DFT results

According to hybrid DFT (HSE06), the (H_i–O_i) defect complex in monoclinic zirconia (charge 0, spin 1/2, about C1 symmetry, nucleus: Zr with 8 O at 2.10 to 2.40 Å, 2.21 Å from the atom with the most spin) (remark: this charge is never the stable one; the isotropic part is numerically unsure by about 3 MHz; the isotropic part lacks core polarization) has an isotropic component of the ⁹¹Zr hyperfine tensor of 9.83 MHz.